- dissociation of adsorbed CH₃CH(CH₃)OH into CH₃CH(CH₃)O* and H* on Ru(0001) bearing 1.3 1,5-cyclooctadiene per nm², 1.59 nm² cell, cod: 1,5-cyclooctadiene: harmonic transition-state theory on rev-vdW-DF2 (remark: this method missed its lab check on clean surfaces' barriers; any barrier to entering the layer is left out; may be too fast, as any rise to the separated fragments isn't counted) log10 of the unblocked reaction probability per gas-surface encounter at 300 °C (no blocking by the layer) -0.4
- α-cristobalite SiO2(101) with 4.9 single silanols per nm², etch step (*O)SiF2(CH3) + HF(g) + NH3(g) → *OH + NH3(g) + SiF3(CH3)(g) (HF breaking the last Si-O back bond, with NH3 as the proton's relay), 1.63 nm² cell: HSE06-D3(BJ)//r²SCAN+rVV10 with a ωB97M-V cluster correction (remark: r2SCAN+rVV10 missed its lab check on barriers; a barrierless path may exist; a higher saddle may lie on the way; the saddle covers only a later part of the step; the saddle covers only part of the step) E(TS) − E(adsorbed products) 0.19 eV
- reaction Rh(acac)(cod)* → Rh(cod)* + acac* on Rh(211) precovered with 11.2 B per nm², 1.78 nm² cell, acac: acetylacetonate, cod: 1,5-cyclooctadiene: r²SCAN+rVV10//rev-vdW-DF2 (remark: the same calculation in rev-vdW-DF2 missed its lab check on clean surfaces' barriers; the slab's lower magnetic state isn't used) TS energy vs. gas-phase reactant -3.07 eV
- amorphous gallium zinc oxide with an atomic Ga:Zn ratio of 1:2, Ga atom (bonded to 5 O; 3.25 Å from the defect) at an O vacancy holding one H (charge +1; as H on metal; the missing O was bonded to 1 Ga and 2 Zn; nearest metals Ga at 1.7 Å, Zn at 1.9 Å, Zn at 3.3 Å, Zn at 3.3 Å and Ga at 3.3 Å): DFT-r2SCAN (remark: such values missed their lab check; a learned potential made the glass; the sign means little, as η is near 1) C_Q (e²qQ/h) of ⁷¹Ga -26.6 MHz, electric-field-gradient (EFG) asymmetry η 0.94
- hydrogen interstitial near the interface between orthorhombic HfO₂(100) and amorphous SiO₂, at a depth of 6.1 Å inside orthorhombic HfO₂ measured from interface 2, with 1 O bond(s) in the +1 charge state and 2 Hf bond(s) in the -1 charge state: DFT-HSE06 (remark: one site in one model; the H stays a proton, with its electrons on the stack's own atoms) net spin magnetic moment in charge state 0 1 μB, shortest bond distance from the H atom, to a neighbouring O, charge state 0 1.038 Å, atomic charge of H in the intrinsic atomic orbital basis, charge state 0 0.26 e, largest atomic Hirshfeld spin population, on Hf, charge state 0 0.25 μB
- Se₂Cl₂ crystal, P21/c phase, molecular solid, 4 formula units in each primitive cell: rev-vdW-DF2 (remark: this method missed its lab check on differences between like compounds; probably too high, as the crystal has no thermal expansion or disorder; the crystal's bond lengths may be wrong, to judge by measurements) solid-to-vapor entropy change at 1 bar and 298 K 182 J/(mol K)
- a shorted capacitor of polar (Pca21) Hf0.5Zr0.5O2 (001) between RhAl(110) electrodes, 8 cation planes thick, ordered alloy, CsCl-type RhAl strained to fit the film, abrupt single-domain model, polarization counted from cubic fluorite: RPBE on r²SCAN+rVV10 geometries (remark: the same calculation in r2SCAN+rVV10 missed its lab check; includes any change in the interface's bonding) ΔΦB for electrons (P away from electrode − P toward electrode) -0.67 eV
- regular In-O bond in the near-interface region of Al₂O₃ on the cation-terminated (001) surface of In₀.₅Ga₀.₅As, 0.5 Å into the amorphous Al2O3 from interface 1, the upper cation-terminated (001) face of In0.5Ga0.5As against Al2O3, total charge 0, reaction: among the atoms of In-O + HF, a step that breaks In-O and F-H and forms O-H: HISS + transition-state theory with a kT/h prefactor (remark: one path at one site in one model; a more direct path may be much lower; not checked against measurements) decadic logarithm of the ZPVE-corrected rate constant of the reverse reaction in s⁻¹ at 125 °C -1.4, decadic logarithm of the ZPVE-corrected rate constant of the reverse reaction in s⁻¹ at 400 °C 4.7
- Si [No. 227], Mn_Si at the 90° Shockley partial, Burgers vector 1/6⟨112⟩, line along ⟨110⟩, glide plane (111), core structure: glide set, with the single-period reconstruction, one defect per 15.4 Å of line: HSE06 on r²SCAN geometries (remark: the same calculation in r2SCAN missed its lab check) binding energy to the dislocation (positive = attractive) at a Fermi level 0.1 eV above the VBM 1.37 eV, binding energy to the dislocation (positive = attractive) at a Fermi level 0.98 eV above the VBM 1.50 eV
- homogeneous gas reaction in which RuOF₄ and SiH₂Cl₂ swap ligands to yield RuH(O)F₃ and SiHCl₂F: ωB97M-V//ωB97X-D3(BJ) (remark: not checked against measurements) activation enthalpy at 298 K relative to the separated reactants on the singlet surface 48.7 kJ mol⁻¹
- (Na, Y)-codoped ZnO in the rocksalt structure (8.33% and 8.33% of cation sites, respectively), zero stress, one Zn₄₀Na₄Y₄O₄₈ special quasirandom structure (SQS): r²SCAN+rVV10 (remark: this method missed its lab check) energy relative to the wurtzite phase 44.1 meV per formula unit
- gaseous AlMe(OSiMe3), name: methyl(trimethylsiloxo)aluminium: G0W0@ωB97X-D3(BJ)//ωB97X-D3(BJ) (remark: not checked against measurements) EB of occupied level 13 (numbered from the HOMO, degenerate levels grouped) 22.8 eV, EB of occupied level 14 (numbered from the HOMO, degenerate levels grouped) 29.3 eV
- Al₄Sb₃As [No. 215], Nb replacing Al, atomically ordered alloy, each species in equilibrium with its pure elemental phase: rev-vdW-DF2 with HSE06 band edges (remark: not checked against measurements) midgap formation energy 2.56 eV, equilibrium charge state for a mid-gap Fermi level 0.00 e
- reconstructed m-HfO₂(001) with S_O substitutions at 11.4 nm⁻², introduced after reconstruction of the bare surface, recoil ejection of S from the surface, primary knock-on atom S, 1.84 Å deeper than the outermost atom, 6 S–Hf bonds to the slab, directed along the normal toward vacuum, 1.06 nm² cell, 0 K: r²SCAN molecular dynamics (remark: not checked against measurements) estimated kinetic energy remaining in the outward motion of S once free of the surface, given a recoil of 10.09 eV 0.11 eV, estimated kinetic energy remaining in the outward motion of S once free of the surface, given a recoil of 10.5 eV 0.67 eV, estimated kinetic energy remaining in the outward motion of S once free of the surface, given a recoil of 11.96 eV 2.50 eV
- a-In–Ga–Zn–O with cation ratio In:Ga:Zn = 5:1:3, O atom (neighbours In at 2.14 Å (which has 6 O), In at 2.17 Å (5 O), In at 2.20 Å (6 O), Zn at 2.38 Å (5 O); 2.68 Å from the defect) at interstitial H (charge -1; as H on metal; nearest metals Zn at 1.7 Å, In at 1.9 Å, Zn at 2.6 Å, In at 3.2 Å and In at 3.3 Å): LAK on r²SCAN geometries (remark: such values missed their lab check; a learned potential made the glass; usually not the lowest form at this charge; includes a lasting rearrangement of the glass) ¹⁷O quadrupole coupling C_Q (eQV_zz/h) 3.60 MHz, electric-field-gradient (EFG) asymmetry η 0.54
- the reaction Hf(NH2)I* → HfI* + NH2* on Hf/N-terminated HfN(100): rev-vdW-DF2 Hf-N separation at the saddle point for the dissociating bond 3.19 Å, magnitude of the imaginary vibrational wavenumber at the saddle point, slab kept rigid 140 cm^-1, total net Bader charge of the adsorbed species in the TS geometry -0.63 e, ΔE_ZPE‡ for the forward reaction -0.01 eV
- bare amorphous InGaZnO4, one impact of a neutral 35 eV Ar atom, incident along the normal, aimed at a point 0.1 Å from the middle of the widest gap between the top atoms, on a line that passes 1.13 Å from O 1.8 Å below the top and 1.83 Å from Zn 2.4 Å below the top, slab at 0 K, depths below the host's highest atom, negative above it: r²SCAN molecular dynamics (remark: one trajectory, not a mean; a learned potential made the glass) projectile depth after 351 fs -1.05 Å
- (0001)-cut slab of B4 (wurtzite, P63mc) AlN with 7 cationic layers and vacuum on both sides, 2×2 slab, 3 OH⁻ on the positive face and 3 H⁺ on the negative face, 1 In on the Al sublattice per 33 Å² cell, in the outermost cation layer next to the OH⁻-covered face: LDA on r²SCAN+rVV10 geometries (remark: not checked against measurements; sensitive to the arrangement of H) doping-induced change in the vacuum level difference (positive polar surface minus negative polar surface) 0.05 eV
- the gas-phase protolysis TaH2(CH3O)3 + H2 → TaH3(CH3O)2 + CH3OH: ωB97X-D3(BJ) S(TS) − S(separated reactants) at 298 K and 1 bar on the singlet spin surface -130.1 J/(mol K), ZPVE term in the enthalpy barrier for the singlet channel with respect to infinitely separated reactants 13.4 kJ mol⁻¹
- thermal ALD of ScSi on Sc/Si-terminated ScSi(010) (axes c < a < b) from Sc(MeCp)3, then Si2Cl6, then H2, doses: 10 Pa for 2 s then 100 Pa for 10 s then 100 Pa for 10 s, with 5 s purges: a mean-field microkinetic model on rev-vdW-DF2 (worse than guessing on published processes) (remark: this model missed its lab check; the model has no silicide that is richer in Si; growth from the precursor alone may be false; the precursor already loosens a ligand as it lands; the model has no sink for the precursor's carbon, so any that stays limits growth; some by-products' volatility is assumed; by-products leave only because the model's crowding weakens their binding; self-limited growth, with solid C favoured) net number of Sc atoms deposited per unit area per cycle at 400 °C 0.36 atoms/nm²
- the product complex of the gas-phase protolysis Ni(EtCp)2 + CH3OH → Ni(CH3O)(EtCp) + EtCpH, triplet; EtCpH: 1-ethylcyclopentadiene: ωB97M-V//ωB97X-D3(BJ) (remark: not checked against measurements) ΔH(298 K) relative to separated reactants 49.5 kJ mol⁻¹
- polar Pca2₁ phase of HfO₂ with 6.25 cat.% Er and compensating vacancies on 1.56% of O sites, (001) film, -2% biaxial strain, Hf₃₀Er₂O₆₃ SQS cell, homogeneous polarization switching via Pbcm with O crossing the cation planes: r²SCAN+rVV10 (remark: 4f levels left out) average volume per cation in the transition-state structure 32.34 Å^3, theoretical bandgap energy (at the transition state) 3.45 eV
- reaction Pt(CO)* → Pt* + CO* on Si-terminated PtSi(011) (axes b < a < c) precovered with 5.1 Cl per nm², surface cell area 1.58 nm²: optB88-vdW//rev-vdW-DF2 (remark: this method puts whole depositions too far uphill; the surface itself rearranges) ΔE of reaction with adsorbates at infinite separation 1.38 eV
- wet-etch step in which HF and H₃O⁺ in water jointly break the Si-Ge bond of the SiGe cluster model Si(GeH₃)₃-GeH₃, 1 M pre-complexed etchant, +3 explicit H2O, direct reaction, no adduct formed: B3LYP-D4/C-PCM (remark: this method missed its lab check; ωB97M-V's barriers for Ge and SiGe are far above those from measured etch rates) G(top) − G(bottom) at 25 °C for the two points that set the ωB97M-V barrier 163.5 kJ mol⁻¹
- the reactant complex of the gas-phase protolysis Mo(NH2)2Cl3 + NH3 → Mo(NH2)3Cl2 + HCl, doublet: ωB97X-D3(BJ) molar entropy at 298 K and 1 bar referenced to the isolated reactants -141.1 J/(mol K), Hirshfeld fragment charge (first reactant) -0.22 e, total spin population on the atoms of the first reactant 1.00
- MoO₂I₂ + SiHCl₃ → MoO₂(SiCl₃)I + HI (silylation, gas phase): ωB97M-V//ωB97X-D3(BJ) (remark: not checked against measurements; a species has a lower, rearranged form) enthalpy of reaction at 298 K 112.0 kJ mol⁻¹, Gibbs free energy of reaction at 100 °C and 1 bar 116.2 kJ mol⁻¹, Gibbs free energy of reaction at 200 °C and 1 bar 118.4 kJ mol⁻¹, Gibbs free energy of reaction at 300 °C and 1 bar 120.6 kJ mol⁻¹, Gibbs free energy of reaction at 400 °C and 1 bar 122.8 kJ mol⁻¹
- fluorinated (0001)-oriented alpha-phase Al₂O₃, fluorine areal density 10.2×10¹⁴ cm⁻², ligand transfer F* + CCl4 → Cl* + CFCl3, which hands Cl to a top Al atom (originally bonded to 2 O and 2 F), 1.37 nm² surface cell: rev-vdW-DF2//r²SCAN+rVV10 (remark: r2SCAN+rVV10 missed its lab check on barriers; the starting site has a lower form) E(TS) − E(adsorbed state) 0.42 eV, energy of the TS referenced to the separated reactants 0.14 eV, reverse reaction barrier with the products still adsorbed 0.33 eV, overall activation energy with desorption included, taken as the largest climb from any state to a later one 0.42 eV
- amorphous hydrogenated silicon with 10 at.% hydrogen content (simulated as H₁₂Si₁₀₈), reaction Si-H + H2S → Si-SH + H2 of one molecule with one Si-H bond, single Si–H bond (1.49 Å) chosen for a low TS energy, attacked Si with 1 H and 3 Si neighbours, leaving H with 1 Si neighbours: r²SCAN+rVV10 (remark: this method missed its lab check on reaction energies; a learned potential made the glass; some cells of the glass have a lower form) reaction free energy ΔG (T = 25 °C, p = 1 bar for each gas, byproduct desorbed into the gas) -0.36 eV, reaction free energy ΔG (T = 400 °C, p = 1 bar for each gas, byproduct desorbed into the gas) -0.25 eV, reaction free energy ΔG (T = 900 °C, p = 1 bar for each gas, byproduct desorbed into the gas) -0.16 eV
- unmodified nickel (111), ordered monolayer of the carboxylic acid C7H5F9O2 (R-COOH → RCOO* + ½ H2, R = 1H,1H,2H,2H-perfluorohexyl), coverage 2.4 molecules nm⁻², 1 per surface cell: BEEF-vdW on rev-vdW-DF2 geometries (remark: not checked against measurements; uncertain by about 0.2 μB) change in the ferromagnetic slab's spin magnetic moment on monolayer formation 0.1 μB per molecule
- InGaAs₂, primary In recoil, CuAu-ordered zinc blende, PKA bonded to 4 As, 144-atom supercell, 0 K, recoil along [-0.52 -0.3 1], 24° from the nearest bond direction, impact parameter 1.1 Å to the As atom 2.4 Å ahead, single trajectory at E_PKA = 17.2 eV: DFT-r2SCAN (remark: not checked against measurements) excess energy of the relaxed damaged cell over the undamaged cell 5.08 eV
- Hf [No. 194], cleavage fracture on (112̄0) planes, interlayer spacing 1.60 Å at the cleavage plane: DFT-r2SCAN (remark: r2SCAN probably overstates the clean faces' magnetism) energy per unit area to pull the two half-crystals rigidly apart by 1.4 Å 2.352 J/m^2, energy per unit area to pull the two half-crystals rigidly apart by 1.9 Å 3.090 J/m^2, energy per unit area to pull the two half-crystals rigidly apart by 2.6 Å 3.727 J/m^2, energy per unit area to pull the two half-crystals rigidly apart by 3.6 Å 4.142 J/m^2, ideal work of separation (rigid, fully separated) 4.346 J/m^2
- CuI [No. 216], shear plane (111), shear direction [112̄], remaining stresses zero: DFT-PBEsol (remark: not checked against measurements; another distortion may set in much earlier) engineering shear strain γm corresponding to the stress maximum 52.5 %